First-principles data

rVV10 gives F2NpO2 in R-3m a lattice constant a of 4.235 Å, a lattice constant c of 14.88 Å, a density of 6.620 g/cm³, a mean distance to the nearest neighbour of 2.043 Å and a mean spacing of the layers of 4.958 Å. In experiments on it, a = 4.178, c = 15.8 Å (UO2F2 type) and the density is 6.41 g/cm³ (rhombohedral).
DFT-HSE06 predicts that a selenium substitutional on bromine in Ba2Br2CN2 in C2/m (1 out of 8) has a lattice constant a of 10.34 Å, a lattice constant b of 4.654 Å, a lattice constant c of 7.924 Å, a mean distance from the doped site to its 14 nearest neighbours of 3.745 Å and a change in volume per atom of 0.352 %.
DFT-r2SCAN gives Ag3AuPt2 in P-3m1 a lattice constant a of 5.658 Å and a lattice constant c of 7.096 Å.
DFT-r2SCAN predicts that a bismuth substitutional on germanium in ordered Mg2Si0.25Ge0.75 in Pm-3m (1 out of 6) has a lattice constant a of 6.411 Å, a mean distance from the doped site to its 8 nearest neighbours of 2.941 Å and a change in volume per atom of 3.054 %.
DFT-r2SCAN predicts that In substituting for Al in Ag2TlAlS4 in I-4 (1 in 4) has a lattice constant a of 5.849 Å, a lattice constant c of 11.11 Å, a mean distance from the doped site to its 4 nearest neighbours of 2.468 Å and a change in volume per atom of 1.832 %.
DFT-PBEsol gives a germanium substitutional on indium in GdInO3 in P63cm (1 out of 6) a lattice constant a of 6.302 Å, a lattice constant c of 12.24 Å, a mean distance from the doped site to its 5 nearest neighbours of 1.899 Å and a change in volume per atom of -1.451 %.
DFT-r2SCAN gives a nitrogen substitutional on oxygen in Hf3O in P6322 (1 out of 6) a lattice constant a of 5.568 Å, a lattice constant c of 5.113 Å, a mean distance from the doped site to its 6 nearest neighbours of 2.221 Å and a change in volume per atom of 0.165 %.
DFT-r2SCAN gives In substituting for Ge in CaGeO3 perovskite in Pnma (1 in 8) a lattice constant a of 5.365 Å, a lattice constant b of 7.539 Å, a lattice constant c of 5.321 Å, a mean distance from the doped site to its 6 nearest neighbours of 2.089 Å and a change in volume per atom of 3.900 %.
DFT-r2SCAN predicts that Ca2F2Te in I4/mmm has a lattice constant a of 3.957 Å and a lattice constant c of 12.45 Å.
DFT-r2SCAN predicts that Sc4GaC2Sb in P-6m2 has a lattice constant a of 3.365 Å and a lattice constant c of 14.37 Å.
DFT-r2SCAN predicts that NiOZr3 in Cmcm has a lattice constant a of 3.336 Å, a lattice constant b of 10.94 Å and a lattice constant c of 8.790 Å.
DFT-r2SCAN predicts that a chromium substitutional on magnesium in zinc blende MgSe (1 out of 27) has a lattice constant a of 5.944 Å, a mean distance from the doped site to its 4 nearest neighbours of 2.549 Å and a change in volume per atom of -0.151 %.
DFT-PBEsol predicts that a chlorine substitutional on oxygen in CuO4S in P-42c (1 out of 16) has a lattice constant a of 4.909 Å, a lattice constant c of 6.819 Å, a mean distance from the doped site to its nearest neighbour of 2.071 Å and a change in volume per atom of 3.859 %.
DFT-r2SCAN gives a lead substitutional on indium (site 2 of 3) in ordered In0.5Ga0.5N in Amm2 (1 out of 8) a lattice constant a of 3.356 Å, a lattice constant b of 13.54 Å, a lattice constant c of 9.529 Å, a mean distance from the doped site to its 4 nearest neighbours of 2.225 Å and a change in volume per atom of 1.440 %.
DFT-r2SCAN gives an oxygen substitutional on phosphorus (next to 1 Ga and 3 In) in GaIn5P6 in P2 (1 out of 12) a lattice constant a of 5.791 Å, a lattice constant b of 5.782 Å, a lattice constant c of 9.075 Å, a mean distance from the doped site to its 4 nearest neighbours of 2.269 Å and a change in volume per atom of -3.120 %.
DFT-PBEsol gives Mg substituting for Ni (site 1 of 2) in SrNi4O8 in R-3m (6.25% Mg) a lattice constant a of 5.659 Å, a lattice constant c of 17.60 Å, a mean distance from the doped site to its 6 nearest neighbours of 2.019 Å and a change in volume per atom of 0.428 %.
DFT-r2SCAN gives a sodium substitutional on magnesium in MgO6Pd3 in Cmmm (1 out of 4) a lattice constant a of 7.120 Å, a lattice constant b of 9.978 Å, a lattice constant c of 3.102 Å, a mean distance from the doped site to its 8 nearest neighbours of 2.383 Å and a change in volume per atom of 0.564 %.
DFT-PBEsol predicts that a (101) film of CaGe3 (about 13 Å thick) has a lattice constant a of 7.602 Å, a lattice constant b of 13.47 Å, a mean distance to the nearest neighbour of 2.697 Å and a height between the outermost atoms of 11.68 Å.
DFT-r2SCAN gives Cu2Li2O6Te in C2/m a lattice constant a of 5.686 Å, a lattice constant b of 8.591 Å and a lattice constant c of 5.357 Å.
DFT-r2SCAN gives Al6Co5Ni in P2/m a lattice constant a of 6.345 Å, a lattice constant b of 2.826 Å, a lattice constant c of 8.015 Å, a density of 6.287 g/cm³, a mean distance to the nearest neighbour of 2.443 Å and a β of the conventional cell of 108.7 °.
DFT-HSE06 predicts that RuSeTe in P213 has a lattice constant a of 6.171 Å, a density of 8.697 g/cm³, a mean distance to the nearest neighbour of 2.554 Å and a shortest distance between two atoms of 2.531 Å.
DFT-r2SCAN predicts that FeSbSe in P21/c has a lattice constant a of 6.205 Å, a lattice constant b of 6.100 Å and a lattice constant c of 6.210 Å.
DFT-r2SCAN gives Cu substituting for Ni in ScNi2B in P3212 (1 in 18) a lattice constant a of 4.850 Å, a lattice constant c of 7.124 Å, a mean distance from the doped site to its 2 nearest neighbours of 1.987 Å and a change in volume per atom of 0.440 %.
r2SCAN+D3(BJ) predicts that an antimony substitutional on selenium (site 2 of 3) in HfPt2S3Se3 in P3m1 (1 out of 12) has a lattice constant a of 3.639 Å, a lattice constant c of 16.32 Å, a mean distance from the doped site to its 3 nearest neighbours of 2.903 Å and a change in volume per atom of -0.896 %.
DFT-HSE06 predicts that a niobium substitutional on aluminum (4-fold site) in brownmillerite-type Al2Ca2O5 (1 out of 8) has a lattice constant a of 14.77 Å, a lattice constant b of 5.335 Å, a lattice constant c of 5.283 Å, a mean distance from the doped site to its 4 nearest neighbours of 1.938 Å and a change in volume per atom of 2.466 %.
DFT-r2SCAN gives Ca substituting for Sr in Sr2Cu3InSn4 in C222 (1 in 6) a lattice constant a of 6.314 Å, a lattice constant b of 6.324 Å, a lattice constant c of 11.67 Å, a mean distance from the doped site to its 16 nearest neighbours of 3.530 Å and a change in volume per atom of -0.823 %.
DFT-r2SCAN predicts that a sodium substitutional on magnesium (site 1 of 3) in CdMg3S6Zn2 in Cm (1 out of 9) has a lattice constant a of 13.24 Å, a lattice constant b of 3.941 Å, a lattice constant c of 11.34 Å, a mean distance from the doped site to its 4 nearest neighbours of 2.632 Å and a change in volume per atom of 1.105 %.
DFT-r2SCAN gives C substituting for P (site 1 of 2) in Al4P2AsSb in I-4 (1 in 8) a lattice constant a of 5.636 Å, a lattice constant c of 11.22 Å, a mean distance from the doped site to its 4 nearest neighbours of 1.993 Å and a change in volume per atom of -3.410 %.
DFT-HSE06 gives H3LiMg in R-3 a lattice constant a of 4.966 Å, a lattice constant c of 13.31 Å, a density of 1.200 g/cm³, a mean distance to the nearest neighbour of 1.917 Å and a shortest distance between two atoms of 1.909 Å.
DFT-PBEsol gives a tin substitutional on germanium in Al2BaGe2 in I4/mmm (1 out of 10) a lattice constant a of 4.302 Å, a lattice constant c of 12.49 Å, a mean distance from the doped site to its 4 nearest neighbours of 2.758 Å and a change in volume per atom of 1.754 %.
DFT-HSE06 predicts that O4TaY in Pmn21 has a lattice constant a of 3.545 Å, a lattice constant b of 7.901 Å, a lattice constant c of 5.461 Å, a density of 7.249 g/cm³, a mean distance to the nearest neighbour of 1.999 Å and a shortest distance between two atoms of 1.830 Å. Experimentally, O4TaY (phase not stated) has a density of 7.5 g/cm³ (Nb-activated phosphor).
DFT-r2SCAN predicts that an indium substitutional on manganese in Cu3Au-type MnNi3 (1 out of 8) has a lattice constant a of 3.567 Å, a mean distance from the doped site to its 12 nearest neighbours of 2.577 Å and a change in volume per atom of 1.573 %.